1. amorphous Ga-Zn mixed oxide with a molar Ga-to-Zn ratio of 2:1, Ga atom (bonded to 4 O; 2.96 Å from the defect) at an O vacancy holding one H (charge -1; as H on metal; the missing O was bonded to 2 Ga and 1 Zn; nearest metals Ga at 1.4 Å, Zn at 1.8 Å, Ga at 2.2 Å, Ga at 3.1 Å and Ga at 3.2 Å): HSE06 on r²SCAN geometries (remark: such values missed their lab check; a learned potential made the glass; metals trap two of the electrons) ⁷¹Ga quadrupolar coupling constant C_Q 24.4 MHz
2. Si vacancy near the SiO2/relaxed Si0.75Ge0.25(001) interface, 7.9 Å into Si0.75Ge0.25 from interface no. 1, site having 1 Ge and 3 Si atoms as bonding partners: TASK (remark: one site in one model; the same calculation in HSE06 missed its lab check) U_eff = E(q+1) + E(q−1) − 2E(q) at q = +1 0.30 eV